Calculated properties

At the r²SCAN level, monoclinic LiCm2OsO6 [P21/c, No. 14] shows a mean atomic volume of 12.0 Å3/atom.
According to r2SCAN+rVV10, monoclinic La4IrAsSe2 [P2/m, No. 10] has a heat of formation of -1.77 eV per atom.
According to r²SCAN, NaRu2O4 [Pnma] has a 4d-projected electron count per Ru site in the occupied bands of 6.1, a centroid of the occupied Ru 4d PDOS (EF = 0) of -3.33 eV, a 2p-projected electron count per O site in the occupied bands of 4.9 and a centroid of the occupied O 2p PDOS (EF = 0) of -5.31 eV.
At the r²SCAN level, Hf3NiRhAuAl3 [P-6] shows a density of electronic states at εF of 0.22 per eV per atom.
According to r2SCAN+rVV10, orthorhombic Rb2KCaBr5 [Immm, No. 71] has a hole effective mass along the b axis of 0.62 m_e and a hole effective mass along the c axis of 43 m_e.
At the r²SCAN level, Nb2Pd8As [Immm] shows a ħω_p (intraband, unscreened) of 3.08 eV, a smallest principal Drude plasma energy ħω_p of 1.91 eV, a lowest plasmon frequency of 9.72 eV, an absorptance averaged over the solar spectrum in the opaque limit of 43 %, a VLT (10 nm film) of 14 % and a spectral extent of optical hyperbolicity of 0.00 eV.
At the r²SCAN level, orthorhombic HfAlB4 [Immm, No. 71] shows a magnitude of the Al quadrupole coupling constant of 6.58 MHz, a highest nuclear quadrupole resonance frequency of aluminum of 1.78 MHz, a Vzz at the B nucleus of 1.12 ×10²¹ V/m², an asymmetry parameter of the electric field gradient at B of 0.26, a magnitude of the B quadrupole coupling constant of 1.10 MHz and a highest nuclear quadrupole resonance frequency of boron of 0.554 MHz.
At the r²SCAN level, tetragonal Y3Ta2N6 [I4/mmm, No. 139] (remark: metallic, and in good metals electrons carry most of the heat) shows a bulk/shear modulus ratio of 2.10, a compressional wave velocity of 6.28 km s⁻¹, a speed of sound (transverse waves) of 3.39 km s⁻¹, an average sound velocity of 3.78 km s⁻¹, a Debye temperature TD of 470 K and a minimum lattice thermal conductivity κ_min of 1.3 W/(m K).
At the r2SCAN+U level, trigonal SrCaCoF6 [P-31c, No. 163] shows a 3d-projected electron count per Co site in the occupied bands of 7.1, a mean energy of the filled cobalt 3d states measured from the valence band edge of -2.06 eV, a 2p-projected electron count per F site in the occupied bands of 5.8 and a mean energy of the filled fluorine 2p states measured from the valence band edge of -3.50 eV.
According to r²SCAN, triclinic Gd3TaO7 [P-1, No. 2] has a band gap pressure coefficient of -13.3 meV/GPa, a calculated volume deformation potential of the band gap aV of 2.13 eV, a calculated direct-gap volume deformation potential aV of 1.97 eV, a fractional change in magnetic moment per fractional change in volume of 0.03 and a bulk modulus of 161 GPa.
At the r²SCAN level, monoclinic FeIr2Ge4 [C2/m, No. 12] shows a net magnetic moment μ of 0.00 μ_B/atom.
At the r2SCAN+rVV10 level, triclinic C5H4BaN2O5 [P-1, No. 2] shows a mean atoms-in-molecules (AIM) basin volume for Ba of 24.1 Å3, a mean atoms-in-molecules (AIM) basin volume for C of 7.4 Å3, a mean atoms-in-molecules (AIM) basin volume for O of 15.9 Å3, a mean atoms-in-molecules (AIM) basin volume for N of 13.3 Å3 and a mean atoms-in-molecules (AIM) basin volume for H of 3.2 Å3.
At the r²SCAN level, orthorhombic CaTaO2N [Pmc21, No. 26] shows a mean atoms-in-molecules (AIM) basin volume for Ca of 11.6 Å3, a mean atoms-in-molecules (AIM) basin volume for Ta of 9.4 Å3, a mean atoms-in-molecules (AIM) basin volume for O of 13.0 Å3 and a mean atoms-in-molecules (AIM) basin volume for N of 14.3 Å3.
At the r²SCAN level, orthorhombic Y2Cu2Ge3 [Cmcm, No. 63] shows a plasma frequency ωp of 2.92 eV, an rms electron group velocity at EF of 5.26 ×10⁵ m/s, a ρ0λ product of 32.9 ×10⁻¹⁶ Ω m², a ħω_p,min of 1.92 eV, a maximum plasma frequency of 3.41 eV and a ρλ product along the best axis of 25.6 ×10⁻¹⁶ Ω m².
At the r²SCAN level, monoclinic KBiO2 [C2/c, No. 15] shows a modulus of rigidity of 19.4 GPa, an E-modulus of 48.6 GPa, a ν of 0.25, a density ρ of 6.08 g/cm³, a bulk modulus of 27.6 GPa and an A^U of 1.7.
At the r2SCAN+rVV10 shifted to the HSE06 gap level, monoclinic KNbOBr2Cl2 [C2, No. 5] shows a lowest photon energy with direct absorption coefficient α_dir ≥ 1 μm⁻¹ of 3.31 eV, a calculated onset energy in excess of the band gap Eg of 0.31 eV, a lowest photon energy with direct absorption coefficient α_dir ≥ 10 μm⁻¹ of 3.50 eV, a direct optical absorption coefficient α at λ = 589 nm of 0.00 per μm and an ideal solar cell efficiency η (thickness L = 0.5 μm, direct absorption) of 2.1 %.
According to r²SCAN, orthorhombic V2FePt3 [Cmmm, No. 65] has a net magnetic moment μ of 0.00 μ_B/atom.
According to r²SCAN, rhombohedral ThRuH6 [R-3m, No. 166] has a nearest-neighbour bond length d(Ru–H) of 1.67 angstrom and a nearest-neighbour bond length d(Th–H) of 2.48 angstrom.
According to r2SCAN+rVV10, monoclinic Y4GaTe2S [P2/m, No. 10] has a real permittivity ε′ at 633 nm of 2.5 and a dielectric loss factor ε″ at 633 nm wavelength of 8.0.
According to r²SCAN, U2Mo [Fmmm] has a mean atoms-in-molecules (AIM) basin volume for U of 19.3 Å3 and a mean atoms-in-molecules (AIM) basin volume for Mo of 17.9 Å3.
At the r2SCAN+rVV10 level, monoclinic Y4InAsTe2 [P2/m, No. 10] shows an average Y Bader charge of 1.69 e, an average In Bader charge of -1.92 e, an average As Bader charge of -1.94 e and an average Te Bader charge of -1.45 e.
According to r2SCAN+U+rVV10, triclinic Mn(PF6)2 [P-1, No. 2] has a mean atoms-in-molecules (AIM) basin volume for Mn of 10.0 Å3, a mean atoms-in-molecules (AIM) basin volume for P of 2.2 Å3 and a mean atoms-in-molecules (AIM) basin volume for F of 13.0 Å3.
At the r2SCAN+rVV10 level, Sr2ZnInN [P21/m] shows a nearest-neighbour bond length d(Zn–N) of 1.92 angstrom, a nearest-neighbour bond length d(Sr–N) of 2.55 angstrom and a nearest-neighbour bond length d(Zn–In) of 2.71 angstrom.
According to r2SCAN+U, NaMnScF6 [P42nm] has an in-plane electron effective mass m*ab of 3.5 m_e and a me* along c of 3.4 m_e.
At the r²SCAN level, tetragonal MgGa2GeN4 [I-42m, No. 121] shows a 4s-projected electron count per Ga site in the occupied bands of 0.8, a mean energy of the filled gallium 4s states measured from the valence band edge of -7.38 eV, a 4p-projected electron count per Ga site in the occupied bands of 1.0, a mean energy of the filled gallium 4p states measured from the valence band edge of -3.09 eV, a 4s-projected electron count per Ge site in the occupied bands of 0.9 and a mean energy of the filled germanium 4s states measured from the valence band edge of -9.93 eV.
According to r²SCAN, hexagonal HfZrCu2Ga2 [P-6m2, No. 187] has a Fermi-level DOS projected onto Hf 5d orbitals (per eV per Hf atom) of 0.49, a Fermi-level DOS projected onto Zr 4d orbitals (per eV per Zr atom) of 0.40, a Fermi-level DOS projected onto Cu 3d orbitals (per eV per Cu atom) of 0.076, a Fermi-level DOS projected onto Ga 4s orbitals (per eV per Ga atom) of 0.004 and a Fermi-level DOS projected onto Ga 4p orbitals (per eV per Ga atom) of 0.10.
According to r²SCAN, rhombohedral Ba6AgN [R-3, No. 148] has a nearest-neighbour bond length d(Ba–N) of 2.80 angstrom and a nearest-neighbour bond length d(Ba–Ag) of 3.41 angstrom.
At the r2SCAN+rVV10 shifted to the HSE06 gap level, triclinic C12H15ClN2O2S [P-1, No. 2] shows a 589 nm refractive index along an indicatrix axis inclined at 25° to a of 1.69, a n(589 nm) at 23° from the b axis of 1.81 and a principal index of refraction at λ = 589 nm with vibration direction 35° from c of 1.88.
According to r²SCAN, tetragonal Y2CoIr3Ga4 [P-4m2, No. 115] has a mean atomic volume of 17.5 Å3/atom.
According to r2SCAN+U, rhombohedral W2(PO4)3 [R-3, No. 148] has a net magnetic moment μ of 0.00 μ_B/atom.
At the r²SCAN level, Ni5AuZn6 [Cmmm] shows an ε″ (interband, 3 eV) of 8.3 and an ε″ (interband, 5 eV) of 6.4.
At the r2SCAN shifted to the HSE06 gap level, AgBiCu2F8 [I422] shows a lowest photon energy with direct absorption coefficient α_dir ≥ 1 μm⁻¹ of 3.95 eV, a calculated onset energy in excess of the band gap Eg of 0.03 eV, a lowest photon energy with direct absorption coefficient α_dir ≥ 10 μm⁻¹ of 3.96 eV, a direct optical absorption coefficient α at λ = 589 nm of 0.00 per μm and an ideal solar cell efficiency η (thickness L = 0.5 μm, direct absorption) of 0.0 %.